Simulation summary

## Cs4Rb3NaCl8 [R-3m]
HSE06 results
calculated electronic band gap Eg with SOC included: 6.09 eV

## MgNiMnF6 [P-31c, #163]
r2SCAN+U results
Nv at room temperature: 1.8e+21 per cm³
energy offset ΔE to the next same-spin valence band: 0.00 eV
energy distance to the opposite-spin VBM: 1.52 eV

## Fr2NaAcBr6 [Fm-3m, #225]
r2SCAN+rVV10 results
calculated minimum direct band gap: 4.73 eV
calculated electronic band gap Eg with SOC included: 4.64 eV
calculated SOC-corrected minimum direct gap: 4.64 eV

## Ca3Pt8Cu [R3m, #160]
r²SCAN results
resistivity × MFP, worst axis: 13.8 ×10⁻¹⁶ Ω m²

## Li2C2O2N8·4H2O [P-1, #2]
r2SCAN+rVV10 results
compression modulus: 29 GPa

## Ti3Cu2Al4 [C2/m, #12]
r²SCAN results
elastic modulus c46: 6.2 GPa

## Ca2Pd2Cu [C2/c, #15]
r²SCAN results
reflectivity (450 nm): 48 %
reflectivity (550 nm): 48 %
reflectivity (633 nm): 54 %
reflectivity (650 nm): 55 %

## LaFeSi2 [Cmcm, #63]
r²SCAN results
shortest Fe–Si bond length: 2.34 Å
minimum Si–Si interatomic distance: 2.41 Å
shortest La–Si bond length: 3.17 Å

## AgTaF6 [R-3]
r²SCAN results
effective mass of conduction electrons within the a–b plane: 4.6 m₀
electron effective mass along [001]: 3.6 m₀

## Ca2PaScBi4 [P2/m, #10]
r2SCAN+rVV10 results
electron density-of-states effective mass: 1.2 m₀
effective density of states at the conduction band edge at room temperature: 3.3e+19 per cm³
gap to the next-higher conduction band: 0.00 eV
effective hole mass: 0.78 m₀
effective hole mass for density of states calculations: 1.3 m₀
Nv at room temperature: 3.8e+19 per cm³

## Lu2FeB6 [Pbam, #55]
r²SCAN results
elastic modulus c44: 187 GPa
elastic modulus c55: 189 GPa
elastic modulus c66: 237 GPa

## TmOCl [R-3m, #166]
r2SCAN+rVV10 results
V/N: 18.2 Å^3/atom